Computed values

| Compound | Symmetry | Case | Method | Result |
|---|---|---|---|---|
| ReTe2 | P-1, No. 2 | Fe in an interstitial position | the study of a defect (r2SCAN+rVV10, against HSE06's band edges) | defect formation energy at mid-gap under the most favorable growth conditions 2.21 eV; interstitial formation energy at mid-gap (elemental reference) 2.21 eV |
| Y2O2Se | P-3m1 | (0001) surface | r2SCAN+rVV10 | IE (semilocal DFT) 4.80 eV; electron affinity E_ea calculated with a semilocal XC functional 2.26 eV |
| VGe2 | P6222, No. 180 | (0001) face | DFT (r2SCAN) | work function 4.31 eV |
| Bi7TiV8O32 | P1 | - | DFT (r2SCAN) | bulk modulus K 71 GPa |
| LaZnGa3 | I4mm, No. 107 | (100) face | DFT (r2SCAN) | work function 3.93 eV |
| Ca2Ge3O8 | C2/m, No. 12 | - | DFT (r2SCAN) | depth of the hole polaron level 2.05 eV; energy gain upon hole self-trapping 0.81 eV |
| PaN | Fm-3m | - | DFT (r2SCAN) | formation energy -1.78 eV per atom |
| ordered Ga0.75Al0.25N | Pm, No. 6 | (001) face | r2SCAN+rVV10 | electron affinity E_ea calculated with a semilocal XC functional 3.21 eV; IE (semilocal DFT) 6.10 eV |